{"compound": "monoclinic ordered Hf0.5Zr0.5N", "space_group": "Pm", "system": "neutral hafnium vacancy (site 1 of 3), 24-atom supercell, referenced to the pure elements", "method": "PBEsol", "defect formation enthalpy ΔH_f [eV]": 3.12}
{"compound": "hcp Pd", "system": "neutral hydrogen in an interstitial position, 36-atom supercell, referenced to the pure elements", "method": "r2SCAN", "remark": "doubtful: it includes the strain energy of another functional's geometry", "defect formation enthalpy ΔH_f [eV]": -0.04}
{"compound": "monoclinic La1 O3 Y1", "space_group": "P2/m", "system": "neutral lanthanum vacancy, 30-atom supercell, referenced to the pure elements", "method": "PBEsol", "defect formation enthalpy ΔH_f [eV]": 11.17}
{"compound": "orthorhombic Ge2 Hf1 O8 Ti1", "space_group": "Immm", "system": "neutral oxygen vacancy (next to 2 Ge and 1 Ti), 36-atom supercell, referenced to the pure elements", "method": "MACE-MPA-0 (machine-learned potential)", "defect formation enthalpy ΔH_f [eV]": 3.75}
{"compound": "rhombohedral Al3 Ga4 Sb7", "space_group": "R3m", "system": "neutral antimony-on-gallium antisite defect (site 4 of 4), 42-atom supercell, referenced to the pure elements", "method": "r2SCAN", "defect formation enthalpy ΔH_f [eV]": 2.10}
{"compound": "trigonal ordered WS0.5Se1.5", "space_group": "P3m1", "system": "neutral selenium-on-sulfur antisite defect, 24-atom supercell, referenced to the pure elements", "method": "PET-MAD-S 1.6+D3(BJ) (machine-learned potential)", "defect formation enthalpy ΔH_f [eV]": 0.52}
{"compound": "orthorhombic Al4 Mo1 Ti1", "space_group": "Amm2", "system": "neutral titanium vacancy, biaxial ε_∥ = -1%, (010) plane in the ordered lattice's basis, cell size 36 atoms, μ_i at pure-element values", "method": "AM05", "remark": "doubtful: it includes the strain energy of another functional's geometry", "defect formation enthalpy ΔH_f [eV]": 2.02}
{"compound": "hexagonal Br3 Cs1 V1", "space_group": "P63/mmc", "system": "neutral bromine vacancy, 30-atom supercell, referenced to the pure elements", "method": "PBEsol", "remark": "not the ground state", "defect formation enthalpy ΔH_f [eV]": 3.35}
{"compound": "cubic ordered Cd0.75Zn0.25S", "space_group": "P-43m", "system": "neutral sulfur vacancy, 32-atom supercell, referenced to the pure elements", "method": "PBEsol", "defect formation enthalpy ΔH_f [eV]": 2.56}
{"compound": "ordered In0.5Ga0.5Te", "system": "neutral indium vacancy (site 2 of 2) in a sheet, 36-atom supercell, referenced to the pure elements", "method": "PBEsol", "remark": "doubtful: it includes the strain energy of another functional's geometry", "defect formation enthalpy ΔH_f [eV]": 2.51}
{"compound": "orthorhombic ordered W0.125Mo0.875N", "space_group": "Pmm2", "system": "neutral molybdenum vacancy (site 1 of 5), 32-atom supercell, referenced to the pure elements", "method": "PBEsol", "defect formation enthalpy ΔH_f [eV]": 1.41}
{"compound": "H-phase Ti2AlC", "system": "neutral titanium vacancy, 32-atom supercell, referenced to the pure elements", "method": "PW91", "remark": "doubtful: it includes the strain energy of another functional's geometry", "defect formation enthalpy ΔH_f [eV]": 5.54}
{"compound": "YSc2N3", "space_group": "P-3m1", "system": "neutral H interstitial, 36-atom cell, from the pure elements", "method": "rev-vdW-DF2", "remark": "doubtful: it includes the strain energy of another functional's geometry", "defect formation enthalpy ΔH_f [eV]": 0.76}
{"compound": "hexagonal Bi1 Pd1", "space_group": "P63/mmc", "system": "neutral palladium vacancy, 32-atom host supercell, Pd-rich regime", "method": "r2SCAN", "remark": "doubtful", "defect formation enthalpy ΔH_f [eV]": 0.73}
{"compound": "cubic Co3 Fe4 Ni1", "space_group": "Im-3m", "system": "neutral iron-on-nickel antisite defect, 32-atom supercell, referenced to the pure elements", "method": "r2SCAN", "remark": "doubtful: it includes the strain energy of another functional's geometry", "defect formation enthalpy ΔH_f [eV]": -0.39}
{"compound": "2H-MoTe2", "space_group": "P63/mmc", "system": "neutral Mo vacancy, 24-atom cell, Mo-rich", "method": "LDA", "defect formation enthalpy ΔH_f [eV]": 3.04}